Calculated properties

MnP-type platinum silicide, (001) surface, 6.0 Å thick; PET-OMat-S (machine-learned potential); surface formation energy 1.24 J m-2
CoRuSi2 (space group P21, No. 4); SevenNet-l3i5 (machine-learned potential); ΔEf -0.59 eV per atom
AuGaSTe (space group R3m); MS2; calculated energy gap 0.00 eV
AlInS3 (space group R-3, No. 148), (10-10) surface, 7.3 Å thick; PBE; mean distance to the closest neighbouring atom 2.322 Å; z_max − z_min of the slab's atomic positions 7.621 Å; closest atom–atom distance 2.208 Å
ordered In0.5Al0.5As (space group Cm, No. 8); AM05 (remark: doubtful: it includes the strain energy of another functional's geometry); ΔEf -0.28 eV per atom
FeNi3, film, in (111) orientation,, about 10 Å thick, with platinum in place of the outermost nickel; revPBE (remark: doubtful); spin polarization around the Fermi energy -54.48 %
BrClTi (space group P4/nmm, No. 129), (100) surface, 4.6 Å thick; PET-OMat-S+D3(BJ) (machine-learned potential); surface formation energy 0.31 J m-2
ordered AlP0.5As0.25Sb0.25 (space group Cm, No. 8), (010) surface, 4.1 Å thick; HSE06; E_vac − E_CBM 3.47 eV
Ge2Sn (space group P-6m2, No. 187), neutral native Ge interstitial, supercell size: 36 atoms, chemical potential limit: Sn-rich; PBEsol (remark: doubtful: it includes the strain energy of another functional's geometry); defect formation energy 1.55 eV
Ga2InO6Sc (space group Cm, No. 8); RPBE (remark: doubtful); directionally averaged hole effective mass (harmonic mean) 1.942 m_e
SnSiO4 (space group C2221), (110) surface, 5.3 Å film; revPBE+D3(BJ); ionization potential 8.39 eV
ordered Sc0.5In0.5N (space group P3m1, No. 156), Ti atom occupying an In lattice site (site 1 of 3), substituted fraction x = 1/9; PBE0 (remark: doubtful); total magnetic moment per cell 0.500 Bohr magnetons; maximum local spin moment 0.203 Bohr magnetons